Computed values

## silanol-terminated SiO2(101) in the α-cristobalite structure, αOH = 4.9 OH/nm² (single silanols only), reaction O-InCl2* + Sb(SiMe3)3 → O-InCl(Sb(SiMe3)2)* + SiMe3Cl (ligand swap with a co-reactant; following O-H* + InCl3 → O-InCl2* + HCl; the grafted In is bonded to one O and one OH of the surface), surface cell area 1.63 nm²
RPBE//r2SCAN+rVV10 results
remark: not checked against measurements
E_ads before reaction (negative = bound): -0.32 eV
reaction energy after desorption of the gaseous product, relative to the separated reactants: -0.80 eV
reaction energy from separated reactants to adsorbed products, before desorption: -0.60 eV
product desorption energy: -0.20 eV